DFT-PBEsol predicts that a neutral Y vacancy (V$_{Y}$) in B2 YAg (silver-rich, 32 atoms/cell) has a defect formation enthalpy ΔH$_{f}$ of 1.52 eV. DFT (r2SCAN) predicts that Mg incorporated on the Al sublattice (Mg$_{Al}$) in Sc$_{2}$InAlN$_{4}$ [Cmmm] (1 in every 6 substituted) has a substitution energy of 1.38 eV. DFT-PBEsol gives the (100) surface of Sr2NiO3Cl [P4/nmm] (5.7 Å film) a surface energy σ of 0.92 J m⁻². SevenNet-l3i5 (machine-learned potential) predicts that Sc$_{3}$PdO [Cmcm] has a bulk modulus B of 119 GPa. r2SCAN+D3(BJ)-ATM gives ordered Rb$_{0.6}$Li$_{0.4}$I [Immm] an electron band mass of 0.31 m_e. DFT (LDA) gives the (100) UPd2Ge2 surface [I4/mmm] (6.1 Å thick layer) (remark: not the ground state) a density of electronic states g(E) within roughly 0.2 eV on either side of the Fermi level of 2.250 states/eV per atom and a spin polarization near E$_{F}$ of 72.88 %. hybrid DFT (HSE06) gives Ca$_{2}$GeS$_{4}$ [Fddd] a computed band gap of 3.18 eV. PBEsol+U predicts that BaMnPtO$_{6}$ [P312] (remark: doubtful: the moment doesn't fit the electron count, so bands are partly filled on this k-mesh) has a computed widest DOS gap near the Fermi level E$_{F}$ of 1.346 eV and a computed occupied-unoccupied gap of 0.000 eV.